First-principles data

MgVO3 in Cmcm, indium on the magnesium site, 1 in 6 / DFT-PBEsol / net spin magnetic moment per cell: 6.927 Bohr magnetons / maximum local spin moment: 0.846 Bohr magnetons
MgAu2O4 in C2/c, neutral gold vacancy, 28-atom cell / DFT (r2SCAN) / net spin magnetic moment per cell: 3 Bohr magnetons / maximum local spin moment: 0.716 Bohr magnetons
wurtzite-derived zinc silicon nitride, antimony on the silicon site, 1 in 8 / DFT (r2SCAN) / net spin magnetic moment per cell: 1 Bohr magnetons / maximum local spin moment: 0.200 Bohr magnetons
ScZrRuIn in P4mm, Hf substituting for Sc, 1 in 8 / r2SCAN+D3(BJ)-ATM (remark: doubtful) / net spin magnetic moment per cell: 0.247 Bohr magnetons / maximum local spin moment: 0.016 Bohr magnetons
BaSbAsO6 in P312, neutral interstitial hydrogen, 27-atom cell / SCAN+rVV10 / net spin magnetic moment per cell: 1 Bohr magnetons / maximum local spin moment: 0.253 Bohr magnetons
chalcopyrite cadmium germanium arsenide in I-42d, magnesium on the germanium site, 10% Mg / DFT (r2SCAN) (remark: doubtful: the moment doesn't fit the electron count, so bands are partly filled on this k-mesh) / net spin magnetic moment per cell: 0.694 Bohr magnetons / maximum local spin moment: 0.048 Bohr magnetons
rhombohedral Ba2BiTaO6, strontium on the tantalum site, 1 in 4 / DFT-PBEsol (remark: doubtful: the moment doesn't fit the electron count, so bands are partly filled on this k-mesh) / net spin magnetic moment per cell: 0.555 Bohr magnetons / maximum local spin moment: 0.059 Bohr magnetons
NaBaIrH6 in F-43m, neutral Ba vacancy, 72-atom cell / SCAN+rVV10 / net spin magnetic moment per cell: 2 Bohr magnetons / maximum local spin moment: 0.309 Bohr magnetons
CoTeBr in C2/m, neutral native cobalt interstitial, 36-atom cell / LDA+U / net spin magnetic moment per cell: 19 Bohr magnetons / maximum local spin moment: 2.058 Bohr magnetons
RbSO2H in C2/m, neutral rubidium vacancy (5-fold site), 40-atom cell / PBEsol+SOC / net spin magnetic moment per cell: 0.978 Bohr magnetons / maximum local spin moment: 0.412 Bohr magnetons / max. abs. orbital moment on a single atom: 0.000 Bohr magnetons
LiHg2TlS4 in I-42m, gold on the mercury site, 1 in 8 / DFT-PBEsol (remark: doubtful) / net spin magnetic moment per cell: 0.328 Bohr magnetons / maximum local spin moment: 0.078 Bohr magnetons
Y7RuO12 in P1, close pair / r2SCAN-L / net spin magnetic moment per cell: 2 Bohr magnetons / maximum local spin moment: 0.813 Bohr magnetons
chromium dinitride in P63/mmc, neutral nitrogen vacancy, 54-atom cell / DFT (r2SCAN) / net spin magnetic moment per cell: 1 Bohr magnetons / maximum local spin moment: 0.401 Bohr magnetons
orthorhombic barium disilicide, chlorine on the silicon site (site 1 of 3), 6.25% Cl / DFT-PBEsol (remark: doubtful) / net spin magnetic moment per cell: 0.333 Bohr magnetons / maximum local spin moment: 0.029 Bohr magnetons
LiScTi2O6 in R3, bismuth on the titanium site (6-fold site), 1 in 8 / DFT (r2SCAN) / net spin magnetic moment per cell: 1 Bohr magnetons / maximum local spin moment: 0.150 Bohr magnetons
rock-salt SrO in Fm-3m, In substituting for Sr, 1 in 16 / vdW-DF2 (remark: doubtful) / net spin magnetic moment per cell: 0.905 Bohr magnetons / maximum local spin moment: 0.245 Bohr magnetons